Ba2MgF6 (space group P-3m1) was studied in DFT (r2SCAN), where its computed Eg equals 8.2 eV.
Within hybrid DFT (HSE06), BaAs (space group C2/m) is found to have a computed Eg of 0.4 eV.
Within DFT (r2SCAN), monazite-type SrCrO4 is found to have an average Sr Bader charge of 1.70 e, an average Cr Bader charge of 2.19 e and an average O Bader charge of -0.97 e.
Within DFT (r2SCAN), BaYPd4In2 (space group P-6m2) is found to have a number of 5s electrons per indium atom in filled states of 1.3, an EF-referenced center of mass of the occupied In 5s partial DOS of -5.91 eV, a number of 5p electrons per indium atom in filled states of 2.2 and an EF-referenced center of mass of the occupied In 5p partial DOS of -2.68 eV.
Within DFT (r2SCAN), Ba2PbTeO6 (space group C2/m) is found to have an energy above the ground-state hull of 0.0 meV/atom, a cohesive energy (E_coh) of 4.73 eV per atom, a crystal density of 7.21 g/cm3 and a ΔEf with SOC of -2.067 eV per atom.
Y2MgAu3Zn4 (space group P-4m2) was studied in DFT (r2SCAN), where its average Y Bader charge equals 1.77 e, its average Mg Bader charge equals 1.54 e, its average Au Bader charge equals -1.48 e and its average Zn Bader charge equals -0.16 e.
V2OF5 (space group P1) was studied in r2SCAN+U, where its effective mass of electrons at an angle of 5° to the crystallographic b axis equals 9.0 m0 and its conduction-band effective mass 6° off the bc-plane normal equals 24 m0.
Ca2NbWO6 (space group P2_1/c) was studied in r2SCAN+U, where its absolute value of the spin moment μS at the W site (SOC included) equals 1.35 μB.